Simulation summary

An O atom (bonded to 1 In and 1 Ga; to 2 In and 1 Ga without the defect; 2.73 Å from the defect) at an O vacancy holding one H (charge +1; as H on metal; the missing O was bonded to 2 In and 2 Ga; nearest metals Ga at 1.8 Å, Ga at 2.1 Å, In at 2.5 Å, In at 2.6 Å and In at 3.6 Å) in amorphous In-Ga-Zn oxide (In:Ga:Zn = 3:2:1) was studied in DFT (r2SCAN) (remark: such values missed their lab check; a learned potential made the glass), where its quadrupole coupling C_Q of ¹⁷O equals 6.13 MHz and its field-gradient asymmetry η equals 0.70.

Within HSE06 on r2SCAN geometries, an O atom (bonded to 3 Ga; 3.65 Å from the defect) at interstitial H (charge -1; as H on metal; nearest metals Ga at 1.6 Å, Zn at 1.9 Å, Ga at 3.0 Å, Ga at 3.2 Å and Ga at 3.2 Å) in a-GaZnO (Ga:Zn = 5:1) (remark: such values missed their lab check; a learned potential made the glass; usually not the lowest form at this charge) is found to have a quadrupole coupling C_Q of ¹⁷O of 6.25 MHz.

An O atom (bonded to 2 Ga and 1 Zn; 3.17 Å from the defect) at an O vacancy with one H 4.2 Å away (charge -1; as H on metal; the missing O was bonded to 2 In and 2 Ga; the metals nearest to the vacant site are In at 1.6 Å, Zn at 1.8 Å, Ga at 1.9 Å, Ga at 3.1 Å and Ga at 3.6 Å) in a-In–Ga–Zn–O with cation ratio In:Ga:Zn = 2:3:1 was studied in HSE06 on r2SCAN geometries (remark: such values missed their lab check; a learned potential made the glass; it may ionize in a larger cell; metals trap two of the electrons, and in HSE06 such forms are almost never as stable as charge +1), where its quadrupole coupling C_Q of ¹⁷O equals 5.91 MHz.

Within LAK on r2SCAN geometries, an O atom (bonded to 2 In and 1 Ga; 3.67 Å from the defect) at interstitial H (charge +1; as a hydroxyl; nearest metals Zn at 2.4 Å, In at 2.7 Å, In at 2.8 Å, Zn at 2.9 Å and Ga at 3.2 Å) in a-In–Ga–Zn–O with cation ratio In:Ga:Zn = 1:4:1 (remark: such values missed their lab check; a learned potential made the glass) is found to have a quadrupole coupling C_Q of ¹⁷O of 3.31 MHz.

An O atom (bonded to 1 In and 2 Ga; 1.64 Å from the defect) at interstitial H (charge +1; as a hydroxyl; nearest metals Ga at 2.2 Å, Ga at 2.4 Å, Ga at 2.5 Å, In at 2.9 Å and Ga at 3.3 Å) in a-InGaO (In:Ga = 1:2) was studied in LAK on r2SCAN geometries (remark: such values missed their lab check; a learned potential made the glass; the sign means little, as η is near 1), where its quadrupole coupling C_Q of ¹⁷O equals 3.32 MHz.

Within HSE06 on r2SCAN geometries, an O atom (bonded to 3 In and 1 Ga; 3.88 Å from the defect) at an O vacancy holding two H (charge +2; as one H on metal and a hydroxyl; the missing O was bonded to 1 In and 2 Ga; nearest metals Ga at 2.0 Å, Ga at 2.1 Å, In at 2.4 Å, In at 3.0 Å and Ga at 3.7 Å) in a-InGaO (In:Ga = 2:1) (remark: such values missed their lab check; a learned potential made the glass) is found to have a quadrupole coupling C_Q of ¹⁷O of -2.32 MHz.